Simulation summary

Formula & System & Functional & Remark & Result \\
\hline
the aqueous reaction H3PO4 + H8O7Si5 (SMILES O[Si]12O[SiH2]O[SiH](O[SiH2]O1)O[SiH2]O2) → H2O + H9O10PSi5 (SMILES O=P(O)(O)O[Si]12O[SiH2]O[SiH](O[SiH2]O1)O[SiH2]O2) & undissociated molecules at 1 mol/L in pure water, no explicit solvent & ωB97M-V/C-PCM//B3LYP-D4 & checked against only a few measurements & ΔG of reaction (25 °C) 17.2 kJ mol⁻¹ \\
H$_2$O + Sc(OH)$_2$(NHScF$_2$(H$_2$O))(H$_2$O) → Sc(OH)$_2$(NH$_2$)(H$_2$O) + ScF$_2$(OH)(H$_2$O) in aqueous solution & undissociated molecules at 1 mol/L in pure water, no explicit solvent & r2SCAN-D4/SMD//B3LYP-D4 & checked against only a few measurements & ΔG of reaction (25 °C) -49.2 kJ mol⁻¹ \\
process CH$_3$C(O)OOH + SiH$_2$(CH$_3$)$_2$ → CH$_3$COOH + SiH(OH)(CH$_3$)$_2$ in the aqueous phase & undissociated molecules at 1 mol/L in pure water, no explicit solvent & LC-ωPBE-D3(BJ)/SMD//B3LYP-D4 & checked against only a few measurements & ΔG of reaction (25 °C) -435.3 kJ mol⁻¹ \\
the aqueous reaction H2O + GeF2(OH)(GeH3) → GeH4 + GeF2(OH)2 & undissociated molecules at 1 mol/L in pure water, no explicit solvent & PBE0-D3(BJ)/SMD//B3LYP-D4 & checked against only a few measurements & ΔG of reaction (25 °C) 22.1 kJ mol⁻¹ \\
aqueous [SiF$_3$(BH$_3$)]⁻ → [BH$_4$]⁻ conversion by HF with release of SiF$_4$ & undissociated molecules at 1 mol/L in pure water, no explicit solvent & r2SCAN-D4/SMD//B3LYP-D4 & checked against only a few measurements; the continuum hydrates HF too weakly; continuum solvation is poor at so high a charge & ΔG of reaction (25 °C) -69.9 kJ mol⁻¹ \\
process S(O)$_2$(OH)(OOH) + SiH(OH)$_3$ → H$_2$SO$_4$ + Si(OH)$_4$ in the aqueous phase & undissociated molecules at 1 mol/L in pure water, no explicit solvent & PBE0-D3(BJ)/SMD//B3LYP-D4 & checked against only a few measurements & ΔG of reaction (25 °C) -462.2 kJ mol⁻¹ \\
H$_2$O$_2$ + Sc(OH)$_2$(OScCl$_2$(H$_2$O))(H$_2$O) → ScCl$_2$(OOH)(H$_2$O) + Sc(OH)$_3$(H$_2$O) in aqueous solution & undissociated molecules at 1 mol/L in pure water, no explicit solvent & ωB97M-V/SMD//B3LYP-D4 & checked against only a few measurements & ΔG of reaction (25 °C) 22.7 kJ mol⁻¹; electronic energy of reaction 35.8 kJ mol⁻¹ \\
process CH$_3$C(O)OOH + SiF(OH)(GeH$_3$)$_2$ → CH$_3$COOH + SiF(OH)(GeH$_3$)(OGeH$_3$) in the aqueous phase & undissociated molecules at 1 mol/L in pure water, no explicit solvent & r2SCAN-D4/SMD//B3LYP-D4 & checked against only a few measurements & ΔG of reaction (25 °C) -459.7 kJ mol⁻¹ \\
process CH$_3$C(O)OOH + SiH$_2$(OH)$_2$ → CH$_3$COOH + SiH(OH)$_3$ in the aqueous phase & undissociated molecules at 1 mol/L in pure water, no explicit solvent & ωB97M-V/C-PCM//B3LYP-D4 & checked against only a few measurements & ΔG of reaction (25 °C) -448.0 kJ mol⁻¹ \\
solution reaction HF + ZrF$_3$(OSi(OH)$_3$) → Si(OH)$_4$ + ZrF$_4$ (solvent: water) & undissociated molecules at 1 mol/L in pure water, no explicit solvent & r2SCAN-D4/SMD//B3LYP-D4 & checked against only a few measurements; the continuum hydrates HF too weakly & ΔG of reaction (25 °C) -42.7 kJ mol⁻¹ \\
process HF + Al(OH)$_2$(NH$_2$)(H$_2$O) → NH$_3$ + AlF(OH)$_2$(H$_2$O) in the aqueous phase & undissociated molecules at 1 mol/L in pure water, no explicit solvent & LC-ωPBE-D3(BJ)/SMD//B3LYP-D4 & checked against only a few measurements; the continuum hydrates HF too weakly & ΔG of reaction (25 °C) -26.1 kJ mol⁻¹ \\
aqueous reaction H3PO4 + Zn(OH)(SH)(H2O)2 → Zn(OH)(OP(O)(OH)2)(H2O)2 + H2S & undissociated molecules at 1 mol/L in pure water, no explicit solvent & LC-ωPBE-D3(BJ)/SMD//B3LYP-D4 & checked against only a few measurements & ΔG of reaction (25 °C) -27.0 kJ mol⁻¹ \\
solution reaction H$_2$O + Sn(OH)(CH$_3$)$_2$(OSn(OH)$_2$(CH$_3$)) → Sn(OH)$_2$(CH$_3$)$_2$ + Sn(OH)$_3$(CH$_3$) (solvent: water) & undissociated molecules at 1 mol/L in pure water, no explicit solvent & LC-ωPBE-D3(BJ)/SMD//B3LYP-D4 & checked against only a few measurements & ΔG of reaction (25 °C) -5.6 kJ mol⁻¹ \\
process NH$_2$OH + SiH$_3$(GeH$_3$) → GeH$_2$(ONH$_2$)(SiH$_3$) + H$_2$ in the aqueous phase & undissociated molecules at 1 mol/L in pure water, no explicit solvent & PBE0-D3(BJ)/SMD//B3LYP-D4 & checked against only a few measurements & ΔG of reaction (25 °C) 20.3 kJ mol⁻¹ \\
process CH$_3$C(O)OOH + GeF(OH)(GeH$_3$)$_2$ → CH$_3$COOH + GeF(OH)(GeH$_3$)(OGeH$_3$) in the aqueous phase & undissociated molecules at 1 mol/L in pure water, no explicit solvent & PBE0-D3(BJ)/SMD//B3LYP-D4 & checked against only a few measurements & ΔG of reaction (25 °C) -360.4 kJ mol⁻¹ \\
the aqueous reaction H2O + SiF3(OGa(OH)2(H2O)) → SiF3(OH) + Ga(OH)3(H2O) & undissociated molecules at 1 mol/L in pure water, no explicit solvent & PBE0-D3(BJ)/SMD//B3LYP-D4 & checked against only a few measurements & ΔG of reaction (25 °C) 21.2 kJ mol⁻¹ \\
process H$_2$O$_2$ + Ge(OH)(OGeOH) → Ge(OH)(OOH) + Ge(OH)$_2$ in the aqueous phase & undissociated molecules at 1 mol/L in pure water, no explicit solvent & ωB97M-V/SMD//B3LYP-D4 & checked against only a few measurements & ΔG of reaction (25 °C) 3.7 kJ mol⁻¹; electronic energy of reaction 6.3 kJ mol⁻¹ \\